DFT results

| Compound | Symmetry | Case | Theory | Remark | Result |
|---|---|---|---|---|---|
| α-cristobalite SiO2(101) hydroxylated with 4.9 single silanols per nm², with Cl in place of 3.7 OH per nm² | - | 1.63 nm² supercell | RPBE//r²SCAN+rVV10 | - | shift of the vacuum level from the unmodified surface (against the potential deep in the slab) 0.51 eV |
| bare m-HfO2(001) surface | - | surface Hf atom (bonded to 4 O, and to Cl of the adsorbate; 0.9 Å below the adsorbate-free surface's top heavy atom) beside reacted SiMe3Cl (split into C3H9Si (on O) and Cl (on Hf)), coverage = 0.95/nm2 | r²SCAN+rVV10 | the surface is metastable, as it has a lower form; other products may be lower | shortest bond length Hf-O 1.91 Å; longest bond length Hf-O 2.11 Å; bond length Hf-Cl (to the adsorbate) 2.44 Å |
| beta-Si3N4 | P63/m | C on Si's site next to C on Si's site, charge +1, spin 1/2, about Cs symmetry, nucleus: N with 1 C at 1.46 Å and 1 Si at 1.79 Å, with the most spin | r²SCAN on HSE06 geometries | - | quadrupole coupling eQVzz/h of ¹⁴N -5.36 MHz; net spin on the atom (in its Voronoi cell) 0.781 electrons |
| one Pt atom on free-standing monolayer h-BN with a four-atom hole (one N and its three neighbours) whose 6 rim atoms are replaced by O | - | where it lands | r²SCAN+rVV10 | - | Bader charge of Pt 0.00 e; Hirshfeld moment of Pt 0.00 μB; net spin moment 0 μB; shortest Pt-O distance 1.99 Å; shortest Pt-B distance 2.34 Å |
| Dy-substituted rutile TiO2 (16-f.u. supercell, 2 Dy_Ti, 1 oxygen vacancy) | - | stress-free P1 cell, most stable atomic arrangement found, axes from the ideal rutile unit cell (a ≤ b) | PBEsol on r²SCAN+rVV10 geometries | not checked against measurements; the rutile cell is partly reconstructed; the rutile cell can't hold a distortion that may lower it | mean Born effective charge of Ti along a 5.64 e; mean Born effective charge of Ti along b 5.58 e; mean Born effective charge of Ti along c 6.64 e; mean Born effective charge of Dy along a 4.11 e; mean Born effective charge of Dy along b 4.16 e; mean Born effective charge of Dy along c 4.88 e |
| polar orthorhombic (Pca21) HfO2 with Ti on 6.25% of the cation sites | - | coherently strained (111) film, +1% biaxial, disorder represented by one Hf30Ti2O64 quasirandom cell, single ferroelectric domain, 1-axis long, 3-axis parallel to the fluorite-referenced polarization | LDA | not checked against measurements | elastic constant C44 91 GPa; elastic constant C55 87 GPa; elastic constant C66 134 GPa |
| GaN(10-10) with one NH2 on each surface Ga atom and one H on each surface N atom | - | surface N atom (bonded to 2 H and Ga, and to Mo of the adsorbate; 0.2 Å above the adsorbate-free surface's top heavy atom) beside the adsorbed product of the step N-H* + MoO2Cl2 → N-MoO2Cl* + HCl, coverage = 1.01/nm2 | HSE06 ΔSCF on r²SCAN+rVV10 geometries | its lab check passed, but had no case like this; the product may have lower forms | core-level N 1s binding energy (from the vacuum level of the adsorbate-free surface, calibrated to one measured line) 402.91 eV; core-level N 1s binding-energy shift (relative to the substrate's own line) 1.73 eV |
| gas-phase dissociative electron attachment e⁻ + MoO2(OMe)2 → MoO2(OMe)⁻ + OCH3 | - | - | B2GP-PLYP-D3(BJ)//ωB97X-D3(BJ) | not checked against measurements | thermochemical threshold energy at 0 K 2.59 eV |